Computed values

a-InGaZnO4 (cooling rate 3 K/ps), Zn atom (bonded to 3 O and 1 H; to 4 O without the defect; 1.71 Å from the defect) at an O vacancy holding two H (charge 0; as two H on metals; the missing O was bonded to 1 In, 1 Ga and 2 Zn; nearest metals Ga at 1.9 Å, Zn at 2.2 Å, In at 2.4 Å, Zn at 2.5 Å and Ga at 3.5 Å) by HSE06 on r2SCAN geometries (remark: such values missed their lab check; a learned potential made the glass) => ⁶⁷Zn C_Q 12.8 MHz
α-cristobalite SiO2(101) surface with 4.9 single silanol groups per nm², Al atom (bonded to 2 C and Cl, and to O of the surface) of intact adsorbed AlMe2Cl, coverage 0.61 per nm² by PBEsol ΔSCF on r2SCAN+rVV10 geometries (remark: not checked against measurements) => ΔE_B(Al 2p3/2) relative to gaseous Me2AlCl (reference Al bound to 2 C and Cl) -1.25 eV